At the PET-OMat-S (machine-learned potential) level, TaNbO₅ in No. 11 shows a volume of 14 Å³ per atom.